Computed values

r2SCAN+rVV10 gives α-HIO$_{3}$ (at 300 K) a frequency below which heat is carried (90%) of 167 cm-1.
DFT (r2SCAN) gives monoclinic libethenite (Cu$_{2}$PO$_{5}$H) (at 300 K) a frequency below which heat is carried (50%) of 58 cm-1 and a frequency below which heat is carried (90%) of 290 cm-1.
DFT (r2SCAN) gives hexagonal NaLa$_{2}$C$_{3}$O$_{9}$F in P$\bar{6}$m2, #187 (at 300 K) a frequency below which heat is carried (50%) of 68 cm-1.
DFT (r2SCAN) gives cubic Ga$_{5}$La$_{3}$O$_{12}$ in Ia$\bar{3}$d, #230 (at 600 K) a frequency below which heat is carried (50%) of 44 cm-1 and a frequency below which heat is carried (90%) of 101 cm-1.
DFT (r2SCAN) predicts that low-cristobalite GaPO$_{4}$ (at 300 K) has a frequency below which heat is carried (90%) of 127 cm-1.
r2SCAN+U predicts that dwornikite (NiSO$_{4}$·H$_{2}$O) (at 300 K) has a frequency below which heat is carried (90%) of 188 cm-1.
DFT (r2SCAN) predicts that GGG (Ga$_{5}$Gd$_{3}$O$_{12}$) (at 600 K) has a frequency below which heat is carried (50%) of 45 cm-1 and a frequency below which heat is carried (90%) of 90 cm-1.
r2SCAN+U predicts that monoclinic MnP$_{4}$O$_{11}$ in P2$_{1}$/c, #14 (at 300 K) has a frequency below which heat is carried (50%) of 69 cm-1 and a frequency below which heat is carried (90%) of 396 cm-1.
r2SCAN+U gives quadruple perovskite Cr$_{4}$Mn$_{3}$LaO$_{12}$ (at 600 K) a frequency below which heat is carried (50%) of 70 cm-1 and a frequency below which heat is carried (90%) of 245 cm-1.
DFT (r2SCAN) predicts that trigonal V$_{5}$Rb$_{3}$O$_{14}$ in P31m, #157 (at 300 K) has a frequency below which heat is carried (50%) of 72 cm-1.